Simulation summary

Within PBEsol on HSE06 geometries, a nearest-neighbor Zn_Si–C_Si pair in diamond cubic elemental silicon (charge -1, spin 1/2, about Cs symmetry, nucleus: Si with 4 Si at 2.36 to 2.37 Å, 3.88 Å from the atom with the most spin, mean of 2 alike) is found to have a Voronoi spin population of the atom of 0.015 electrons.
A nearest-neighbor Vac_Si–N_C pair in 4H-carborundum (4H polytype, charge -2, spin 1/2, on the hexagonal site of C and the quasi-cubic site of Si, about C1 symmetry, nucleus: Si with 4 C at 1.83 to 1.90 Å, 1.83 Å from the atom with the most spin, the higher in isotropic coupling's size of 2 such) was studied in DD-PBE0 on HSE06 geometries, where its Voronoi spin population of the atom equals 0.005 electrons.
Within r2SCAN on HSE06 geometries, Al on Si's site next to interstitial O in beta-Si3N4 [P63/m] (charge 0, spin 1/2, about C1 symmetry, nucleus: Si with 4 N at 1.71 to 1.81 Å, 2.67 Å from the atom with the most spin) is found to have a Voronoi spin population of the atom of 0.009 electrons.
Within DFT-HSE06, the Mn_Hf defect in monoclinic hafnium(IV) oxide (charge +2, spin 5/2, about C1 symmetry, nucleus: Hf with 7 O at 2.02 to 2.29 Å, 3.89 Å from the atom with the most spin) is found to have a Voronoi spin population of the atom of -0.019 electrons, an atomic s spin population ρ_s (PAW sphere) of -0.001 electrons, a PAW-sphere p spin population of the atom of -0.001 electrons and a d contribution to the site's PAW-sphere spin magnetisation of -0.018 electrons.